Computed values

compound  space group  theory  result  experimental value
Rb3ScB2O6  P-3m1  HSE06 hybrid DFT  calculated least direct gap 4.27 eV; calculated band gap with spin-orbit coupling 4.27 eV  -
santarosaite (copper metaborate)  -  r2SCAN meta-GGA  shear modulus 114 GPa; Young's modulus 284 GPa; Poisson ratio 0.25; density 4.01 g/cm³; hydrostatic bulk modulus 189 GPa; universal anisotropy index 0.12  density 3.859 g/cm³ (tetragonal)
Sn4Ga3AuBa2  P-4m2  r2SCAN meta-GGA  electrons per atom (filled shells, Ga 4p) 2.3; band centre from the Fermi level (filled shells, Ga 4p) -3.62 eV; electrons per atom (filled shells, Sn 5s) 1.4; band centre from the Fermi level (filled shells, Sn 5s) -7.39 eV; electrons per atom (filled shells, Sn 5p) 2.9; band centre from the Fermi level (filled shells, Sn 5p) -3.02 eV  -
ZnLa3O6  Cmc21  r2SCAN meta-GGA  states at the Fermi level per eV per atom of its element (La 5d) 0.017; states at the Fermi level per eV per atom of its element (La 4f) 0.020; states at the Fermi level per eV per atom of its element (Zn 3d) 0.15; states at the Fermi level per eV per atom of its element (O 2p) 0.35  -